First-principles data

Within PET-OMAD-S (machine-learned potential), Cu2Se [Pn-3m] is found to have an elastic constant C11 of 53.06 GPa, an elastic constant C12 of 66.75 GPa and an elastic constant C44 of -11.04 GPa.

SnTiS4 [P-4m2, no. 115] was studied in PET-OMat-S (machine-learned potential), where its elastic constant C11 equals 27.98 GPa, its elastic constant C12 equals 154.9 GPa, its elastic constant C13 equals 38.99 GPa, its elastic constant C33 equals 38.32 GPa and its elastic constant C44 equals -110.6 GPa.

Within PBE, HfO2 [P42/nmc] is found to have an elastic constant C11 of 364.9 GPa, an elastic constant C12 of 230.5 GPa, an elastic constant C13 of 56.97 GPa and an elastic constant C33 of 277.2 GPa.

Within MACE-MPA-0 (machine-learned potential), Co2Pt2TiGe [P-6m2, no. 187] is found to have an elastic constant C11 of -24.41 GPa, an elastic constant C12 of 477.2 GPa, an elastic constant C13 of 115.7 GPa, an elastic constant C33 of 290.6 GPa and an elastic constant C44 of 15.10 GPa.

cubic Ag2O was studied in optB88-vdW, where its elastic constant C11 equals 75.66 GPa, its elastic constant C12 equals 76.23 GPa and its elastic constant C44 equals -1.96 GPa.

TlAlCO [P6_3mc, no. 186] was studied in PBEsol (remark: doubtful: the cell is unstable against strain in DFT), where its elastic constant C11 equals 91.19 GPa, its elastic constant C12 equals 223.5 GPa, its elastic constant C13 equals 75.64 GPa, its elastic constant C33 equals 273.7 GPa and its elastic constant C44 equals 4.31 GPa.

Within PBE, InBN2 [P3m1, no. 156] (remark: doubtful: the cell is unstable against strain in DFT) is found to have an elastic constant C11 of -334.1 GPa, an elastic constant C12 of 661.3 GPa, an elastic constant C13 of 99.31 GPa, an elastic constant C33 of 521.3 GPa and an elastic constant C44 of 22.80 GPa.

Within SevenNet-l3i5 (machine-learned potential), Fe3CoPtNi [P4mm, no. 99] is found to have an elastic constant C11 of 185.8 GPa, an elastic constant C12 of 209.9 GPa, an elastic constant C13 of 160.3 GPa, an elastic constant C33 of 295.0 GPa and an elastic constant C44 of 92.50 GPa.